Simulation summary

DFT (r2SCAN) gives the (0 0 1) facet of AlBMo MAB phase (6.2 Å film) a calculated bandgap of 0.00 eV. Experiment gives bulk AlBMo (Cmcm) a band gap of 0 eV (metallic, no gap). HSE06@PBE predicts that scheelite SrWO4 (I41/a) has a calculated bandgap of 6.25 eV. DFT (PBE) predicts that NaMnFeAs2 (Cmme) has a calculated bandgap of 0.00 eV. DFT (PBEsol) predicts that LaCeB4C4 (P4/m) has a calculated bandgap of 0.00 eV. HSE06@PBE predicts that KLiTaNbO6 (R3) has a calculated bandgap of 4.70 eV. HSE06@PBE predicts that ordered WS0.5Se1.5 (Pmn21) has a calculated bandgap of 1.38 eV. GW (G0W0 from PBEsol) gives ordered Li2Se0.25S0.75 (Pm-3m) a calculated bandgap of 4.59 eV. DFT (PBEsol) gives CoIr2Si6 (Immm) a calculated bandgap of 0.00 eV. DFT (LDA) predicts that Al3AsP2 (P3m1) has a calculated bandgap of 1.23 eV. rVV10 predicts that a sheet of GeSb2Se2Te2 (Cm) (2 layers) has a calculated bandgap of 0.00 eV. DFT (PBE) predicts that C2SiTi (P3m1) has a calculated bandgap of 0.96 eV. PBE+D3(BJ) predicts that Pt3S5Se (R3) has a calculated bandgap of 0.00 eV. DFT (PBE) gives the (100) surface of CGeSi4 (Imm2) (3.6 Å film) a calculated bandgap of 0.32 eV. DFT (PBEsol) predicts that wolframite-type MgWO4 (P2/c) has a calculated bandgap of 3.31 eV. In experiments on it, the band gap is 4.06 eV (wolframite, direct, optical absorption). revPBE predicts that HfTiO4 (P-421m) has a calculated bandgap of 2.41 eV. Measurements on HfTiO4 (orthorhombic, Pbcn) find an optical gap of 3.42 eV (film, annealed, indirect allowed transition, XPS Hf:Ti 0.38:0.62, optical absorption). B3LYP gives AlSb (F-43m) a calculated bandgap of 2.46 eV. When it is measured, the band gap is 1.62 eV (cubic, 298 K).